DFT results

With r2SCAN+rVV10, we obtain for L21 Co2MnGe (110) on a tetragonal InGaAs2 (100) [zincblende (110)] substrate a shortest distance across of 2.30 Å and an interface dipole of 0.41 eV.
With r2SCAN+rVV10, we obtain for delafossite PtCoO2 (0001) on a hexagonal BaAgSb (0001) substrate a shortest distance across of 2.55 Å and an interface dipole of 6.29 eV.
With r2SCAN+rVV10, we obtain for CrB-type NiB (010) on a tetragonal MgF2 (100) substrate a shortest distance across of 2.15 Å and an interface dipole of 0.16 eV.
With r2SCAN+rVV10, we obtain for CrB-type TaB (010) on a monoclinic As2Te3 (100) substrate a shortest distance across of 2.31 Å and an interface dipole of 0.07 eV.
With r2SCAN+rVV10, we obtain for cubic Sc3InN (100) on a tetragonal LaOCl (001) substrate a shortest distance across of 2.68 Å and an interface dipole of 0.38 eV.
Calculations on hexagonal NbSe2 (0001) on a rhombohedral CuGaO2 (01-12) substrate with r2SCAN+rVV10 yield a shortest distance across of 2.95 Å and an interface dipole of 0.75 eV.
Calculations on monoclinic Ni3Sn4 (001) on a tetragonal BaHI (001) substrate with r2SCAN+rVV10 yield a shortest distance across of 2.73 Å and an interface dipole of 0.47 eV.
Calculations on hexagonal PtSb (10-10) on an antifluorite Na2O (111) substrate with r2SCAN+rVV10 yield a shortest distance across of 2.01 Å and an interface dipole of 2.21 eV.